compound	symmetry	theory	result
WMoRuRh	Pmmm	r2SCAN	absorptive part of the interband relative permittivity at 3 eV 30; absorptive part of the interband relative permittivity at 5 eV 15
cubic Ta3NiAl2N	No. 227	r2SCAN	D(E_F) with spin-orbit interaction 0.40 per eV per atom; cohesive energy including spin-orbit coupling 6.37 eV atom⁻¹
Er2Al3Ge4	Cmce	r2SCAN	volume per atom 18.9 Å3/atom
orthorhombic As3P	No. 25	r2SCAN	plasma frequency 2.33 eV; √⟨v_F²⟩ 8.05 ×10⁵ m/s; ρλ 79.8 ×10⁻¹⁶ Ω m²; lowest plasma frequency ω_p 1.51 eV; largest intraband plasma frequency 3.38 eV; ρ × λ (best axis) 43.1 ×10⁻¹⁶ Ω m²